Q: What does phonons alone in r²SCAN, at 300 K give for OTi6 in No. 162?
A: The electron MFP at 300 K (r²SCAN, incl. SOC correction if any) is 3.0 nm and the phonon contribution to the electrical resistivity at 300 K at the r2SCAN level, with any spin-orbit coupling (SOC) correction included is 66.87 micro-ohm cm.

Task: estimate the r2SCAN result for the chalcopyrite silver gallium sulfide (101) surface.
Answer: surface energy 0.47 J m-2

Q: What does r2SCAN give for the ZrSi2-type titanium digermanide (111) surface?
A: The surface energy is 1.15 J m-2.

Task: estimate the r2SCAN result for CrRu3 in No. 194.
Answer: largest atom-resolved magnetic moment 2.39 μB, μ_0M 0.17 T, abs(P(E_F)) 3 % and ferromagnetic stabilization energy relative to the lowest competing magnetic order 66 meV per magnetic atom

Q: What does r2SCAN give for the pentacopper silicide (10-10) surface in No. 189?
A: The work function is 4.71 eV.

Task: estimate the linear response in PBEsol result for La7Rh5 in No. 12.
Answer: λ_ep 0.50

Q: What does r2SCAN give for Ba3Lu2O6 in No. 64?
A: The total magnetic moment per atom is 0.00 μB/atom.

Q: What does perturbation theory (r²SCAN) give for GaAlSb2 in P-4m2?
A: The AMSET input high-frequency relative permittivity is 12.4.